Computed values

According to HSE06, Ca4Zn3FeSi8O24 [P1] has a computed E_gap of 3.49 eV.